Simulation summary

[r2SCAN on HSE06 geometries] monoclinic zirconia, native Zr interstitial (Zr_{i}), charge +1, spin 1/2, about C1 symmetry, nucleus: Zr with 7 O at 2.13 to 2.44 Å and 2 Zr at 2.57 to 2.76 Å, part of the defect and with the most spin (remark: hardly checked against measurements for such a metal; much of the isotropic part may be the PAW potential's error; the isotropic part is numerically unsure by about 3 MHz; the orbital term is left out, and may be large; the isotropic part lacks core polarization; in a test radical the isotropic part was over 25% off the all-electron value): ⁹¹Zr isotropic hyperfine coupling constant = -43.0 MHz
[r2SCAN on HSE06 geometries] monoclinic HZO (space group Pc), vacancy–C defect pair (V_{O}–C_{O}), polar orthorhombic phase, Hf and Zr in alternate (001) planes, charge +3, spin 1/2, on the O site with 1 Hf and 2 Zr at a mean 2.11 Å and the O site with 2 Hf and 1 Zr at a mean 2.11 Å, about C1 symmetry, nucleus: Zr with 7 O at 2.09 to 2.29 Å, 3.18 Å from the atom with the most spin (remark: the isotropic part is numerically unsure by about 3 MHz; the isotropic part lacks core polarization; in a test radical the isotropic part was over 25% off the all-electron value): ⁹¹Zr isotropic hyperfine coupling constant = -20.8 MHz